When the F-decorated V_O near the interface of SiO2 on relaxed (unstrained) Si0.25Ge0.75(001) (within non-crystalline SiO2, 0.0 Å from interface no. 1) is calculated with TASK (remark: one site in one model; one charge is only metastable; its depth differs with its charge; the same calculation in HSE06 missed its lab check), the +1/0 CTL relative to the Si0.25Ge0.75 VBM is -0.10 eV.